First-principles data

HSE06 on r²SCAN geometries gives a Zn atom (neighbours O at 1.94, 2.01, 2.04 and 2.07 Å; nearest metal Zn at 2.89 Å; 5.28 Å from the defect) at an O vacancy (charge +1; the missing O was bonded to 2 Ga and 1 Zn; nearest metals Ga at 1.9 Å, Zn at 2.3 Å, Ga at 2.4 Å, Zn at 3.1 Å and Ga at 3.5 Å) in In-Ga-Zn oxide (amorphous, 1:1:2 metal atomic ratio) (remark: a learned potential made the glass; this form is never the stable one in HSE06) a s-orbital spin population in the atom's PAW sphere of 0.005 electrons, a p contribution to the atom's net spin in its projector augmented-wave (PAW) sphere of 0.004 electrons and a l = 2 spin population in the atom's PAW augmentation sphere of 0.001 electrons.
PBEsol ΔSCF on r²SCAN+rVV10 geometries gives an N atom (in C5H16NSi, which has no bond to the surface; bonded to H, 2 C and Si) of reacted SiMe3(NMe2) (turned into C5H16NSi (with H from the slab, with no bond to the surface)) on GaAs(100)-(2×2), ending in As dimers with one H each (areal coverage of 0.78 per square nanometer) (remark: its lab check passed, but had no case like this; other products may be lower) a binding energy E_b of the nitrogen 1s level with respect to the vacuum level of the surface without adsorbates (calibrated to one measured line) of 406.10 eV.
HSE06 hybrid DFT gives an O-vacancy complex with 2 N in place of 2 neighboring O, near the interface between amorphous Al2O3 and the amorphous In3GaZn2O8 beneath it (0.4 angstroms inside the In3GaZn2O8 (amorphous) from interface 1) (remark: one site in one model; the glass itself may hold the carrier; involves a charge at which two N have bonded as N2 or its anion; includes a wider rearrangement of the stack; an unsure charge correction; this method missed its lab check) a thermodynamic transition level ε(+5/+1) relative to the valence band maximum of amorphous In3GaZn2O8 of 1.83 eV.
optB88-vdW//rev-vdW-DF2 predicts that the reaction BH3* → BH2* + H* on Rh(111) precovered with 11.9 F per nm² (1.01 nm² cell) (remark: the same calculation in rev-vdW-DF2 missed its lab check on clean surfaces' barriers; any barrier to entering the layer is left out) has an E_TS − E(gas-phase reactant) of -0.52 eV.
r2SCAN meta-GGA gives the oxygen monovacancy in the near-interface region of nitrogen-incorporated SiO2 on the 4H-SiC polar faces (0.6 Å into the amorphous SiO2 from interface 2, the C face, (000-1), of 4H-SiC against nitrided SiO2, total charge 0, reaction: Si-C + H2 → Si-H + H-C) (remark: one path at one site in one model; may include a change elsewhere in the stack; the reactants have a lower arrangement; only H's modes are counted; not checked against measurements) a zero-point energy contribution to the forward reaction barrier for hydrogen (¹H) of 0.024 eV, a ZPE(TS) − ZPE(initial state), D isotope of 0.017 eV, a change in reverse barrier height due to zero-point energy, H case of -0.126 eV, a ZPE correction to the reverse activation energy (D) of -0.089 eV, a zero-point energy correction to the reaction energy, with hydrogen of 0.150 eV and a zero-point energy contribution to ΔE of reaction, with deuterium of 0.106 eV.
PBEsol ΔSCF on r²SCAN geometries gives the Ge(Al)–Ca(Al) pair in alpha-Al2O3 (charge 0, atom: O with 2 Al at 1.84 to 1.89 Å, 1 Ge at 1.92 Å and 1 Ca at 2.33 Å, 1.9 Å from the defect) (remark: such values missed their lab check) an O 1s core-level binding energy shift from the defect-free crystal of -0.16 eV.
r²SCAN+rVV10 predicts that a 6-atom Ru cluster on θ-TaN(0001), with a full layer of NH in the places of the next N (lowest form found, unreacted with the surface) (remark: this method missed its lab check; the intact adatom is only metastable; rests on an intact structure that is metastable against reacting with the surface; the program warned about an electronic state; the slab's magnetism may be an artefact; an idealized termination) has a binding energy per atom relative to isolated adatoms (positive = bound) of 1.32 eV.
r²SCAN+rVV10 gives a loss peak (mostly the O-H stretch of OH bonded to two Zn) in the infrared difference spectrum (after less before, reacting groups only, field normal to the surface, 20 cm-1 line width) of the step O-H* + Si(OEt)4 → O-Si(OEt)3* + EtOH on amorphous InGaZnO4 surface carrying 6.9 × 10¹⁴ OH/cm² (cell covering 1.2 square nanometres) (remark: not checked against measurements; one small patch, and a learned potential made the glass; the product may have lower forms) a loss of infrared intensity per cell, expressed as that of a single line of equal height of 20 km/mol.
r²SCAN+rVV10 gives the (201) surface of the antipolar Pbca polymorph of HfO2 (long axis a, with water at a chemical potential of -1.5 eV from a free molecule's energy at 0 K, lowest termination found) (remark: not checked against measurements) an adsorbed water coverage of 4.1 H2O per nm².
ωB97M-V/C-PCM//B3LYP-D4 gives the SiON wet-etch step in which H2PO4⁻ cleaves the Si-N bond of the model cluster Si(OSiH3)(NH2)2-NHSiH3 in water (extra explicit waters: 3, etchant: 1 M, mechanism: associative) (remark: this method missed its lab check; ωB97M-V's Si-N barriers are far below those from measured etch rates) a largest free energy barrier at 25 °C measured from the reactants or any preceding minimum of 42.7 kJ mol⁻¹ and a log10 k (Eyring, per bond, k in s⁻¹, 25 °C, 1 M etchant) of 5.3.
r2SCAN meta-GGA gives an O atom (bonded to 3 In and 1 Ga; 3.40 Å from the defect) at interstitial H (charge +1; as a hydroxyl; nearest metals Ga at 2.4 Å, In at 2.6 Å, Ga at 2.9 Å, In at 2.9 Å and In at 3.1 Å) in amorphous In-Ga oxide (In:Ga = 2:1) (remark: such values missed their lab check; a learned potential made the glass) a ¹⁷O quadrupole coupling constant (C_Q) of -0.85 MHz and an asymmetry η_Q of the quadrupole coupling tensor of 0.22.
r2SCAN meta-GGA gives a Si vacancy with added H near the interface of HfO2/SiO2 on Si0.75Ge0.25(001) strained to Si (3.1 Å into the Si0.75Ge0.25 from interface 1, the upper (001) face of Si0.75Ge0.25 against SiO2) (remark: one site in one model; the defect moves or rebonds away from this site; not checked against measurements) an energy of reaction for passivation, with the atomic chemical potential fixed by H2 molecules and E_F at the centre of the Si0.75Ge0.25 band gap (negative if energy is released) of -0.70 eV.
LAK on r²SCAN geometries gives an O atom (bonded to 3 Ga; to 2 Ga and 1 Zn without the defect; 3.79 Å from the defect) at an O vacancy holding two H (charge 0; as two H on metals; the missing O was bonded to 1 In and 2 Ga; nearest metals In at 1.9 Å, Ga at 2.0 Å, Ga at 2.5 Å, Ga at 3.2 Å and Ga at 3.6 Å) in amorphous In-Ga-Zn oxide (In:Ga:Zn = 2:3:1) (remark: such values missed their lab check; a learned potential made the glass; includes a lasting rearrangement of the glass; the sign means little, as η is near 1) a ¹⁷O quadrupole coupling constant (C_Q) of -3.61 MHz.
harmonic transition-state theory on optB88-vdW//rev-vdW-DF2 gives the reaction Hf(NH2)Cp2* → HfCp2(NH)* + H* on Hf/N-terminated HfN(100) (remark: the same calculation in rev-vdW-DF2 missed its lab check on barriers; an adsorbate's ring lies on the surface, and has nearly left its metal) a log10 of the backward rate constant in site⁻¹ s⁻¹ at 300 °C and unit coverages of -1.5.
HSE06 on r²SCAN+rVV10 geometries predicts that a (001) superlattice of perovskite SrZrO3 and BaZrO3 (1 and 1 cation planes in turn, stress-free) (remark: not checked against measurements) has a ΔE vs. 0.5 SrZrO3 (perovskite) + 0.5 BaZrO3 (perovskite) of 51.8 meV per formula unit.
DD-PBE0 on HSE06 geometries gives a Na(C) center in diamond (C) (charge -1, S = 1, approximately C2v symmetry) a N↑ − N↓ summed over all C atoms of 1.90 electrons and a N↑ − N↓ summed over all Na atoms of 0.10 electrons.
LAK on r²SCAN geometries predicts that an In atom (bonded to 6 O at 2.11 to 2.56 Å) in In-Ga-Zn oxide (amorphous, 3:2:1 metal atomic ratio) (melt-quench model no. 3, without defects) (remark: such values missed their lab check, which had only other elements; a learned potential made the glass) has a nuclear quadrupole interaction constant C_Q(¹¹⁵In) of 97 MHz.
DLPNO-CCSD(T)/CBS//B3LYP-D4 plus ωB97M-V/SMD solvation gives the silicon nitride wet-etch step in which two HF molecules cleave the Si-N bond of the model cluster Si(OH)2F-NHSiH3 in water (1 M pre-complexed etchant, +3 explicit H2O, associative route, alternative to the lowest route found) (remark: this method missed its lab check; ωB97M-V's Si-N barriers are far below those from measured etch rates) a largest free energy barrier at 25 °C measured from the reactants or any preceding minimum of 55.4 kJ mol⁻¹.
HSE06 hybrid DFT gives Mg on Al's site next to O on N's site in wurtzite AlN in P63mc (charge +1, spin 1/2, about Cs symmetry, nucleus: Al with 4 N at 1.89 Å, 2.89 Å from the atom with the most spin) (remark: rough, as it's sensitive to the k-mesh; the isotropic part lacks core polarization) a principal ²⁷Al hyperfine coupling of smallest magnitude of 7.78 MHz, an intermediate-magnitude principal value of the ²⁷Al hyperfine tensor of 7.79 MHz and a largest-magnitude principal value of the ²⁷Al hyperfine tensor of 9.09 MHz.
RPBE on rescaled PBEsol geometries gives the [1-10] step on the (110) surface of cubic Ir in Fm-3m, #225 (no reconstruction, monolayer-high, from the (3 3 -1) vicinal surface with 5.8 Å wide terraces) (remark: rough, as it depends on the slab's thickness; such dipoles came out smaller than the few measured ones) an electric dipole moment of one repeat length of step (positive for work function change ΔΦ < 0) of -0.055 D.
r²SCAN-D4//ωB97X-D3(BJ) predicts that the gas-phase ion-pair formation e⁻ + Sc(OEt)3 → Sc(OEt)2⁺ + OEt⁻ + e⁻ (remark: not checked against measurements) has a thermochemical threshold E_th(0 K) of 8.66 eV.
HSE06 hybrid DFT predicts that polar orthorhombic (space group No. 29) Hf0.5Zr0.5O2 co-substituted with Al (6.25% of cation sites) and Ti (3.12% of cation sites) plus compensating O-site vacancies (1.56% of O sites) (no applied stress, one SQS realization with cell contents Zr15Hf14Al2TiO63) (remark: not checked against measurements) has a mean optical dielectric constant of 4.49.
r2SCAN meta-GGA gives Zr at the coincidence-site interface formed by Cu(111) and wurtzite-type AlN(0001) with Al termination (one impurity atom per 0.72 nm², near-coincidence match of 13:9 surface cells, in-plane rotation 13.9°, misfit accommodated by straining AlN -2.2% and -2.2%) (remark: this method missed its lab check; an idealized interface, with no sites tried inside the AlN; the conductor would break within itself first; includes a transfer of charge that parted faces wouldn't have) a Rice-Wang strengthening energy per solute atom (positive = strengthening, negative = embrittling), solute remaining on the AlN surface of 1.50 eV and a segregation-induced change in W_sep per unit area (solute staying on the AlN fracture surface) of 0.33 J m⁻².
HSE06-D3//r²SCAN+rVV10 gives (2,4-dimethylpentadienyl)(ethylcyclopentadienyl)ruthenium adsorbed on bare α-MoO3(010) (0.77 intact molecules per nm²) (remark: not checked against measurements; the program warned about an electronic state; the gap nearly closes, so it's sensitive to the cell and method) an adsorption energy E_ads (negative = exothermic) of -0.84 eV.
ωB97X-D3(BJ) gives the activated complex through which HBr oxidatively adds to RhCl3 in the gas phase to yield RhHBrCl3 (via the spin-triplet route) an absolute value of the imaginary frequency of 628 cm⁻¹, a Hirshfeld charge of the first reactant fragment of 0.04 e and a net spin population on the first reactant fragment of 2.00.
RPBE predicts that an ordered alloy with zirconium at a site fraction x = 1/8 on the titanium sublattice of N1 Ti1 in Fm-3m, #225 (neutral Ti7ZrN8 cell of symmetry Fm-3m, in tension along [100], other stresses relaxed) has a true stress in tension at 15% strain of 27.0 GPa and a true stress in tension at 17.5% strain of 26.3 GPa.
PBEsol ΔSCF on r²SCAN+rVV10 geometries predicts that a C atom (bonded to 2 H, C and S) of intact adsorbed EtSH on clean Pt(111) (areal coverage of 0.94 per square nanometer) (remark: not checked against measurements) has a core-level C 1s binding-energy shift (relative to C bonded to 2 H, C and S in gaseous EtSH, after adding the adsorbate-free surface's work function) of -0.91 eV.
RPBE//rev-vdW-DF2 predicts that the SiH3Cl* → SiH2Cl* + H* step on a NiSi(111) slab with Ni/Si termination and 1.9 Me-amd per nm² already adsorbed (1.54 nm² cell, Me-amd: N,N'-dimethylacetamidinate) (remark: not checked against measurements; an adsorbed state may be short-lived; the layer rearranges into a higher form than its reference, and a lower one may exist; the search may have missed a lower arrangement of the layer) has an energy change of the surface reaction, each species adsorbed on its own of -1.30 eV.
HSE06 hybrid DFT predicts that a La(In) center in zinc blende InAs (neutral charge state) (remark: from a small supercell, whose images affect the defect strongly) has a La–As distance to the 4 nearest As neighbors of 2.87 angstrom and a La–As bond-stretching stiffness for each of the 4 As atoms closest to La of 5.8 eV/Å².
r²SCAN on HSE06 geometries gives the Vac(Mg)–F(O) pair in B1 MgO (charge +1, spin 1, about Cs symmetry, nucleus: Mg with 6 O at 2.00 to 2.24 Å, 4.8 Å from the atom with the most spin) (remark: HSE06, which gave the structure, may spread the hole too far) a C_Q(²⁵Mg) of 3.14 MHz and a local spin population from Voronoi analysis of 0.004 electrons.
transition-state theory on rev-vdW-DF2 with r²SCAN+rVV10's prefactor predicts that an isolated Mo adatom on a 1T-HfSe2 monolayer (remark: the same calculation in r2SCAN+rVV10 missed its lab check on barriers) has a per-path rate constant for hopping in the lowest-barrier direction at 25 °C of 0.00013 s⁻¹, a per-path rate constant for hopping in the lowest-barrier direction at 100 °C of 0.29 s⁻¹, a per-path rate constant for hopping in the lowest-barrier direction at 250 °C of 1900 s⁻¹ and a per-path rate constant for hopping in the lowest-barrier direction at 400 °C of 250000 s⁻¹.
RPBE on r²SCAN+rVV10 geometries gives single V atom on S-deficient freestanding monolayer 1T-PtS2, with a closest pair of S atoms removed from the top and bottom surfaces (remark: not checked against measurements; may not be converged; the empty opening is metastable; a trap on the path costs more to leave) a barrier to cross the sheet from its landing position of 0.41 eV.